First-principles data

When tantalum-site rhodium in TaN (space group P-62m) (the lowest of the inequivalent sites, rich limits set by the pure elements or spontaneous vacancies, ignoring other compounds) is calculated with optB86b-vdW on r2SCAN geometries (remark: not checked against measurements; may not be converged with the cell's size), the solution energy (Ta-rich, Rh from bulk Rh) is 3.30 eV and the solution energy (N-rich, Rh from bulk Rh) is 0.62 eV.
When one Kr atom in LaAlO3 (amorphous) is calculated with PBE0-D3(BJ) on r2SCAN+rVV10 geometries (remark: not checked against measurements; a learned potential made the glass; in some cells a lower path may be missing, or what the saddle joins is unconfirmed, or the barrier is only a lower bound for its path), the barrier to permeation (highest point of the easiest path through the glass, relative to the free gas, median over 5 cells) is 4.39 eV.
We ran r2SCAN with HSE06 band edges on a gold interstitial defect in LiNbO3-type LiTaO3 (with the pure elements as reservoirs) (remark: a lower state may be missing; the guest may have taken a host atom's site; not checked against measurements) and found that its formation energy with Fermi level in mid gap is 3.73 eV and its most stable charge with Fermi level in mid gap is 1 e.
We ran r2SCAN+rVV10 on the band of the scissor of NH2 bonded to two Hf (2 modes per cell) at the reacting site before the step N-H* + MoO2Cl2 → N-MoO2Cl* + HCl on aminated monoclinic HfO2(001), with 3.8 bridging NH2 and 3.8 bridging OH per nm² (1.1 nm² cell) (remark: not checked against measurements) and found that its infrared intensity (per cell, field normal to the surface) is 44 km/mol.
We ran r2SCAN meta-GGA on an O atom (bonded to 2 Ga and 1 Zn; 2.83 Å from the defect) at interstitial H (charge +1; as a hydroxyl; nearest metals Zn at 2.5 Å, In at 2.5 Å, Ga at 2.7 Å, In at 2.7 Å and In at 2.9 Å) in amorphous In-Ga-Zn-O (In:Ga:Zn = 2:1:1) (remark: such values missed their lab check; a learned potential made the glass; includes a lasting rearrangement of the glass) and found that its quadrupole coupling C_Q of ¹⁷O is -5.18 MHz and its field-gradient asymmetry η is 0.82.
We ran harmonic transition-state theory on optB88-vdW//rev-vdW-DF2 on the dissociation of adsorbed SiCl2 into adsorbed SiCl and Cl on the F-covered, Si-terminated Mo3Si(110) surface (14.8 F nm⁻²) (1.35 nm² cell) (remark: the same calculation in rev-vdW-DF2 missed its lab check on clean surfaces' barriers; the layer has a lower arrangement that the search missed; the barrier may be too high, as the path starts above the reactants' lowest state; the surface itself rearranges; counts from the reactant's rearranged layer; the top may be too high, as its layer is in a higher form than the reactant's; may include a further rebuilding of the surface; any barrier to entering the layer is left out; only an estimate, as no saddle converged) and found that its log10 of the reaction probability per collision from the gas (300 °C, if the layer doesn't block it) is -3.6.
We ran PBEsol ΔSCF on HSE06 geometries on a Hf atom (bonded to 6 O at 1.95 to 2.33 Å; 2.2 Å from the defect's centre; 1.1 Å into the monoclinic HfO2 from the interface) at an O vacancy (charge +1; spin moment 1 μB; 0.8 Å into the monoclinic HfO2 from the interface) in a stack of monoclinic HfO2(001) film on an amorphous SiO2 substrate (remark: atoms' shifts narrowly missed their lab check; one small model of the interface; includes a move of the unpaired electrons, which photoemission may not show; the frozen core made Hf's shifts 21% too large in test molecules) and found that its final-state (screening) part of the Hf 4f shift (relative to the mean line inside the monoclinic HfO2 without the defect) is -0.21 eV.
When SrO-terminated tetragonal SrTiO3(001), initially bare, with 9.9 O per nm² each replaced by 2 F (1.21 nm² cell) is calculated with r2SCAN+rVV10 (remark: a rebuilt layer, which a real surface needn't reach), the shift of the vacuum level from the unmodified surface (against the potential deep in the slab) is 1.62 eV.
We ran r2SCAN+rVV10 on the etch step (*O)3Si(OH) + HF(g) + NH3(g) → (*O)2SiF(OH) + *OH + NH3(g) (HF breaking the Si-O back bond, with NH3 as the proton's relay) on amorphous SiO2 surface bearing 1.4 free OH groups per square nanometer (at the Si that starts bonded to O at 1.62, O at 1.64, O at 1.64 and O at 1.66 Å, whose 1.66 Å bond breaks, 1.45 nm² cell) (remark: this method missed its lab check on barriers; a higher saddle may lie on the way; one patch of a glass that a learned potential made; one site of one small amorphous model; the barrier may be largely the molecule's release from another site; the saddle may be that of another motion; the surface is metastable, as it has a lower form) and found that its activation barrier (from the adsorbed state) is 1.11 eV, its transition-state energy (relative to the separated reactants) is -1.06 eV and its reverse barrier (from the adsorbed products) is 1.98 eV.
We ran r2SCAN-D4/SMD//B3LYP-D4 with no outer waters on the aqueous conversion of [Pt(C2H6NO)(H2O)2]⁺ (square planar, singlet, ligand bound by 1 alcohol O and 1 amine N) to [Pt(C2H7NO)(OH)(H2O)2]⁺ (square planar, singlet, ligand bound by 1 amine N, protonated at alcohol O) (balanced by liquid water; ligand, in any protonation state: ethanolamine) (remark: not checked against measurements) and found that its standard Gibbs energy change at 25 °C is 10.2 kJ/mol.
When a Cl atom (in Cl3OW; bonded to W, and to Ir of the surface; one of 3 alike) of reacted WOCl4 (split into Cl3OW (on Ir and O) and Cl (on Ir)) on Ir(111) slab with a p(2×2) array of O adatoms in threefold fcc positions (¼ monolayer) (coverage 0.98 per nm²) is calculated with PBEsol ΔSCF on r2SCAN+rVV10 geometries (remark: not checked against measurements; other products may be lower), the core-level Cl 2p3/2 binding-energy shift (relative to Cl bonded to W in gaseous WOCl4, after adding the adsorbate-free surface's work function) is -1.49 eV.
We ran PBE0-D3(BJ) on r2SCAN+rVV10 geometries on the reaction Sn-O + H2 → Sn-H + H-O of one molecule with one Sn-O bond in ZnSnO3 (amorphous) (at one 2.09 Å bond picked as typical, with the attacked Sn bonded to 6 O, and the leaving O to 2 Sn and 1 Zn at angles of 98° and 108° to the bond) (remark: a learned potential made the glass; reducing the cations instead may be far more favourable) and found that its calculated gap of the cell at Γ (at the transition state) is 3.03 eV and its calculated gap of the cell at Γ (in the product) is 3.18 eV.
We ran rev-vdW-DF2 on the band of the bend of SiH bonded to three Si (4 modes per cell) at the reacting site before the step O-H* + MoO2Cl2 → O-MoO2Cl* + HCl on Si(100)-(2×1) surface made up of H–Si–Si–OH dimers with all OH groups on one side of the row (1.2 nm² cell) (remark: not checked against measurements) and found that its infrared intensity (per cell, field normal to the surface) is 0.6 km/mol.
We ran HSE06 hybrid DFT on Zn on Al's site near the interface of amorphous Al2O3 on amorphous In3GaZn2O8 (1.2 Å into the amorphous Al2O3 from interface 2, at a site bonded to 4 O) (remark: one site in one model; this method missed its lab check) and found that its isotropic O-17 hyperfine coupling of the atom with the most spin (charge state 0) is -47.6 MHz.
We ran transition-state theory on rev-vdW-DF2//r2SCAN+rVV10 on the reaction O-Zr(NMe2)3* + H2O → O-Zr(NMe2)2(OH)* + HNMe2 (co-reactant's ligand exchange; following O-H* + Zr(NMe2)4 → O-Zr(NMe2)3* + HNMe2; the grafted Zr is bonded to two O and one OH of the surface) on hydroxylated monoclinic ZrO2(001), with 7.5 bridging OH per nm² (1.07 nm² cell) (remark: r2SCAN+rVV10 missed its lab check on barriers; a higher saddle may lie on the way; a lower path may exist; the barrier may be largely the molecule's release from another site) and found that its log10 of the rate of crossing the barrier in s⁻¹ (from the gas at 1 Torr, per free site, 100 °C) is 3.8, its log10 of the rate of crossing the barrier in s⁻¹ (from the gas at 1 Torr, per free site, 200 °C) is 3.3, its log10 of the rate of crossing the barrier in s⁻¹ (from the gas at 1 Torr, per free site, 300 °C) is 3.1, its log10 of the rate of crossing the barrier in s⁻¹ (from the gas at 1 Torr, per free site, 400 °C) is 2.9, its log10 of the rate constant of crossing the barrier in s⁻¹ (from the adsorbed state, 100 °C) is 4.4 and its log10 of the rate constant of crossing the barrier in s⁻¹ (from the adsorbed state, 200 °C) is 6.1.
We ran DFT (PBEsol) on monoclinic (P21/c) Hf0.5Zr0.5O2 with Ba on 3.12% of the cation sites and Ta on 6.25% of the cation sites (stress-free, one quasi-random Zr15Hf14Ta2BaO64 cell) (remark: not checked against measurements) and found that its mean optical permittivity is 5.21.
When the reaction Sn-O + CH3OH → Sn-OCH3 + H-O of one molecule with one Sn-O bond in SnO2 (amorphous) (at one 2.11 Å bond picked as typical, with the attacked Sn bonded to 6 O, and the leaving O to 3 Sn at angles of 104° and 104° to the bond) is calculated with r2SCAN on r2SCAN+rVV10 geometries (remark: the same calculation in r2SCAN+rVV10 missed its lab check on reaction energies; a learned potential made the glass; other bonds change too; the search is unsure in glasses with a metal; the molecule falls apart with no barrier; includes a lasting rearrangement of the glass), the reaction energy (from the free gas and the empty glass, negative if favourable) is 3.98 eV.
We ran r2SCAN + T-matrix and Boltzmann transport on gallium-site lanthanum in GaN (charge +1, 1 unpaired electron, no free-carrier scattering, 1e20 defects/cm³) (remark: this method missed its lab check on dopants that give free carriers; the defect's scattering is probably a little low; leaves out scattering by the defect's spin or reorientation; rough, as its electronic state depends on the k-points; sensitive to a small gap between the defect's levels) and found that its mean phonon-defect scattering rate from the force-constant change alone (1 THz) is 1.0 ns⁻¹, its mean phonon-defect scattering rate from the force-constant change alone (1.5 THz) is 13 ns⁻¹, its mean phonon-defect scattering rate from the force-constant change alone (2 THz) is 200 ns⁻¹, its mean phonon-defect scattering rate from the force-constant change alone (3 THz) is 140 ns⁻¹, its mean phonon-defect scattering rate from the force-constant change alone (4 THz) is 69 ns⁻¹ and its mean phonon-defect scattering rate from the force-constant change alone (6 THz) is 57 ns⁻¹.
When the dissociation step *CHCCHCCHC → *CHCCHCCH + *C on the (100) facet of Rh is calculated with rev-vdW-DF2 (remark: this method missed its lab check; the barrier may be too low, as DFT didn't follow the whole path), the activation barrier from the adsorbed reactant is 0.96 eV.
When the reaction Zr(CH3O)(MeCp)2(CH3)* → Zr(MeCp)2(CH3)* + CH3O* on Si-terminated ZrSi2(021) (axes c < a < b) is calculated with optB88-vdW//rev-vdW-DF2 (remark: the same calculation in rev-vdW-DF2 missed its lab check; an earlier saddle may be higher; only an estimate, as no saddle converged), the activation barrier from the adsorbed reactant is 0.89 eV and the energy of the transition state relative to the gas-phase reactant is -0.61 eV.
When a titanium interstitial defect in Si2CN4 (space group Aea2) is calculated with HSE06 hybrid DFT (remark: a lower state may be missing; less sure for a partly filled d or f shell; the host's gap may be too narrow; this method missed its lab check), the transition level above valence band (+3/+2) is 0.59 eV, the transition level below conduction band (+3/+2) is 5.19 eV, the transition level above valence band (+2/+1) is 2.23 eV, the transition level below conduction band (+2/+1) is 3.55 eV, the transition level above valence band (+1/0) is 2.85 eV and the transition level below conduction band (+1/0) is 2.93 eV.
When the post-reaction complex of the ligand exchange RuOF4 + Zn(C2H5)2 → RuO(C2H5)F3 + Zn(C2H5)F in the gas phase (singlet) is calculated with PW6B95-D3(BJ)//ωB97X-D3(BJ) (remark: not checked against measurements), the enthalpy at 298 K relative to the separated reactants is -278.3 kJ/mol.
When a carbon–carbon defect pair (C_B–C_B) in BN (space group F-43m) (charge +1, spin 1/2, about Cs symmetry, nucleus: C with 4 N at 1.42 to 1.52 Å, part of the defect, 2.85 Å from the atom with the most spin) is calculated with DD-PBE0 on HSE06 geometries, the isotropic ¹³C hyperfine coupling a is -7.96 MHz, the axial ¹³C hyperfine coupling b (A∥ = a + 2b) is -0.91 MHz and the net spin on the atom (in its Voronoi cell) is 0.005 electrons.
When an In atom (bonded to 6 O; to 5 O without the defect; 3.97 Å from the defect) at an O vacancy holding two H (charge 0; as two H on metals; the missing O was bonded to 2 Ga and 1 Zn; nearest metals Zn at 1.7 Å, Ga at 1.9 Å, Ga at 2.1 Å, Ga at 3.1 Å and Zn at 3.3 Å) in amorphous In-Ga-Zn oxide (In:Ga:Zn = 1:2:1) is calculated with HSE06 on r2SCAN geometries (remark: such values missed their lab check, which had only other elements; a learned potential made the glass), the quadrupole coupling C_Q of ¹¹⁵In is 250 MHz.
We ran HISS on S on Si's site near the interface of pseudomorphic Si0.75Ge0.25 on Si(001) (3.4 Å into the Si from interface 1) (remark: one site in one model; the same calculation in HSE06 missed its lab check) and found that its transition level above valence band of Si0.75Ge0.25 (+2/+1) is 0.37 eV and its transition level above valence band of Si0.75Ge0.25 (+1/0) is 1.02 eV.
When 2H-MoTe2 (space group P63/mmc) with V replacing 4.17% of the Mo atoms (5.4×10²⁰ cm⁻³) (bulk layered crystal, periodic array of neutral dopants, at the undoped r2SCAN+rVV10 lattice, no spin-orbit coupling) is calculated with r2SCAN on r2SCAN+rVV10 geometries (remark: not checked against measurements), the number of free holes per dopant is 1.
When silicon-site silver in zincblende SiGe (space group F-43m) (an ordered alloy, charge +1, spin 1, about Cs symmetry, nucleus: Si with 4 Ge at 2.37 to 2.40 Å, 4.72 Å from the atom with the most spin, mean of 2 alike) is calculated with HSE06 hybrid DFT, the net spin on the atom (in its Voronoi cell) is 0.036 electrons, the net s spin on the atom (in its PAW sphere) is 0.001 electrons, the net p spin on the atom (in its PAW sphere) is 0.010 electrons and the net d spin on the atom (in its PAW sphere) is 0.003 electrons.
When a C atom (in C2H6AlO; bonded to 3 H and C) of the adsorbed product of the step O-AlEt2* + H2O → O-AlEt(OH)* + C2H6 (earlier: AlEt3 monomer binds at O-H and loses Et as C2H6) on hydroxylated (0001) slab of hexagonal La2O3 (OH coverage: 10.0 nm⁻²) (coverage 0.83 per nm²) is calculated with r2SCAN ΔSCF on r2SCAN+rVV10 geometries (remark: not checked against measurements; one of several forms of this termination; the surface is metastable, as it has a lower form; the product may have lower forms), the initial-state part of the C 1s shift (relative to C bonded to 3 H and C in gaseous AlEt3) is -0.30 eV.
When a carbon–tantalum defect pair (C_O–Ta_Hf) in HfZrO4 (space group Pc) (polar orthorhombic phase, Hf and Zr in alternate (001) planes, charge 0, spin 1/2, on the O site with 2 Hf and 1 Zr at a mean 2.11 Å, about C1 symmetry, nucleus: O with 1 Hf at 2.13 Å, 2 Zr at 2.15 to 2.28 Å and 1 Ta at 2.21 Å, 2.73 Å from the atom with the most spin) is calculated with HSE06 hybrid DFT (remark: this charge is never the stable one), the principal ¹⁷O hyperfine value (smallest in size) is -16.3 MHz, the principal ¹⁷O hyperfine value (middle in size) is -16.4 MHz, the principal ¹⁷O hyperfine value (largest in size) is -35.3 MHz and the core-polarization part of the isotropic ¹⁷O hyperfine coupling is 4.66 MHz.
We ran binary-encounter-Bethe (BEB) theory on G0W0 levels//ωB97X-D3(BJ) on gaseous Ru(NH2)3 (name: triamidoruthenium) (remark: not checked against measurements) and found that its electron-impact ionization rate coefficient (Maxwellian electrons, kT = 2 eV) is 1.1e-15 m³/s, its electron-impact ionization rate coefficient (Maxwellian electrons, kT = 3 eV) is 6.4e-15 m³/s, its electron-impact ionization rate coefficient (Maxwellian electrons, kT = 5 eV) is 3.2e-14 m³/s and its electron-impact ionization rate coefficient (Maxwellian electrons, kT = 10 eV) is 1.3e-13 m³/s.
We ran r2SCAN meta-GGA on Mg on Si's site next to a vacancy of C in 4H-SiC (space group P63mc) (4H polytype, charge -2, Cs symmetry, local vibrational mode: the 3rd highest of 3, mostly of atoms other than the defect's Mg, in a phonon gap) and found that its share of the mode's kinetic energy (on a C 2.16 Å from the defect's Mg) is 0.45, its share of the mode's kinetic energy (on a nearby Si, the highest in share of 3 such) is 0.07, its share of the mode's kinetic energy (on a nearby Si, the 2nd highest in share of 3 such) is 0.06, its share of the mode's kinetic energy (on a nearby Si, the 3rd highest in share of 3 such) is 0.06, its share of the mode's kinetic energy (on a C 2.10 Å from the defect's Mg, the higher in share of 2 such) is 0.03 and its share of the mode's kinetic energy (on the defect's Mg) is 0.03.
When an O vacancy near the interface of SiO2 on Si3N4 (model 2) (2.2 Å into the amorphous SiO2 from interface 1, at a site bonded to 2 Si) is calculated with HSE06 hybrid DFT (remark: one site in one model), the net spin moment (charge state +2) is 0.00 μB and the shortest distance across the vacancy, Si-Si (charge state +2) is 4.35 Å.